Calculated properties

crystal  symmetry  system  method  remark  result  observed
Mo3WS4Se4  #187  neutral Se-site vacancy (next to 3 Mo), supercell size: 36 atoms  LDA  -  computed occupied-unoccupied gap 0.094 eV  -
Cr2GdSi2  #139  -  HSE06  -  N(E) within ~0.2 eV of E_F 0.306 states/eV per atom; spin polarisation in the vicinity of the Fermi level -3.50 %; max. atomic spin moment m_s 7.028 Bohr magnetons  -
Mg2SiO4  P-3m1  In substituting for Si, 1 in 6  PBEsol  -  substitution energy E_sub 7.47 eV  -
NbTl2RbSe4  #121  -  RS-DDH  -  onset energy of strong light absorption (abs. coeff. 10/μm) 3.208 eV; R(589 nm) 21.24 %; refractive index n (λ = 589 nm) 2.709; Im(ñ) at 589 nm 0.000; refractive index n (λ = 193 nm) 1.625; Im(ñ) at 193 nm 1.919  -
HfZrCSi  P4/mmm  (110) surface, 12.5 Å film  HSE06  -  N(E) within ~0.2 eV of E_F 0.161 states/eV per atom  -
Ga8PAs4Sb3  #160  neutral P on the Sb site (site 1 of 3), supercell size: 48 atoms  r²SCAN  -  mean radial displacement of the defect's first coordination shell (positive outward) -0.202 Å; largest atomic shift in the host crystal 0.204 Å  -
NiPt2Fe  #123  In at the Ni position, substituted fraction x = 1/8  HSE06  doubtful  cell spin magnetic moment 42.62 Bohr magnetons  -
ZnSe  Cmc21  -  MACE-MPA-0 (machine-learned potential)  -  elastic stiffness c44 22.21 GPa; ν_VRH 0.308; longitudinal sound velocity v_l (polycrystalline) 4.306 km/s; transverse elastic wave velocity in the polycrystal 2.269 km/s; elastic-constant Debye temperature T_D 262.5 K  ZnSe (F-43m): Poisson's ratio 0.28 (polycrystal, CVD), longitudinal speed of sound 4.58 km/s, transverse speed of sound 2.46 km/s, Debye temperature 276 K
Al3RhCa2  #194  -  r²SCAN  -  a 5.573 Å; cell length c 8.786 Å; ρ_calc 3.711 g/cm³; mean NN distance 2.835 Å; closest atom–atom distance 2.669 Å  -
Pb8Sc5Zr3  #8  -  SCAN  -  N(E) within ~0.4 eV of E_F 0.557 states/eV per atom  -
Al3Ga3In2Sb8  #1  neutral Al-site vacancy (site 1 of 3), relative to the pure elements, supercell of 32 atoms  r²SCAN  doubtful  formation energy E_f 2.44 eV  -
Cd3ZnSSe3  Amm2  -  vdW-DF-cx  doubtful: it includes the strain energy of another functional's geometry  enthalpy of formation -0.56 eV atom⁻¹  -
Ba3MgAg2  P4/mmm  (110) surface, 11.4 Å film  r2SCAN+SOC  doubtful: it includes the strain energy of another functional's geometry  specific surface energy 0.42 J/m²  -
PtNi5W2  #115  distant dopant pair  HSE06  doubtful: it includes the strain energy of another functional's geometry  energy change ΔE on forming the pair from isolated defects 0.044 eV  -
Mo6VTa  #123  neutral vanadium on the Mo site (site 1 of 3), supercell size: 32 atoms  PBEsol  -  N(E) within ~0.4 eV of E_F 0.554 states/eV per atom  -
In3Sr9O2  #164  neutral interstitial In, supercell size: 28 atoms  r2SCAN+SOC  -  N(E) within ~0.4 eV of E_F 0.788 states/eV per atom  -
NaO2Br  #14  -  r²SCAN  -  computed maximum bandgap in the neighbourhood of the Fermi energy 2.462 eV; computed occupied-unoccupied gap 2.462 eV  -
(100)-oriented Al3GaLa surface  #107  thickness t = 6.4 Å  HSE06  doubtful: it includes the strain energy of another functional's geometry  specific surface energy 0.95 J/m²  -
stannite Cu2CdSnSe4  I-42m  Co substituting for Cu, 1 in 8  r2SCAN+rVV10  doubtful: the moment doesn't fit the electron count, so bands are partly filled on this k-mesh  cell spin magnetic moment 2.37 Bohr magnetons; max. atomic spin moment m_s 2.208 Bohr magnetons  -
PdAuSb2  -  (10-10) film, about 15 Å thick, with Sn for the outermost Sb  HSE06  -  work function φ 4.25 eV  -
NbZrHf2S8  #164  P at the S position (site 1 of 4), substituted fraction x = 1/24  PET-MAD-S 1.6 (machine-learned potential)  doubtful: it includes the strain energy of another functional's geometry  substitution energy E_sub 2.71 eV  -
(11-20)-oriented AsTe2 surface  #164  thickness t = 14.5 Å  HLE17  -  work function φ 5.96 eV  -
(100)-oriented Al2PtSrSi surface  #107  thickness t = 12.6 Å  HSE06  -  N(E) within ~0.2 eV of E_F 0.296 states/eV per atom  -
AlSc3O6  #12  Ti at the Sc position (5-fold site), substituted fraction x = 1/12  optPBE-vdW  doubtful  computed maximum bandgap in the neighbourhood of the Fermi energy 2.565 eV  -